| compound | space group | system | theory | remark | orientationally averaged effective hole mass (harmonic average) [m_e] |
|---|---|---|---|---|---|
| GaAlTe3 | Cc | - | r²SCAN | - | 0.357 |
| Ga₂TeS | C2/m | sheet, 1 layer thick | LDA | doubtful | 3.053 |
| LaCrCl₅F | I4mm | - | optPBE-vdW | doubtful | 3.398 |
| Ca6SeTe2S3 | C2 | - | GLLB-SC | - | 0.489 |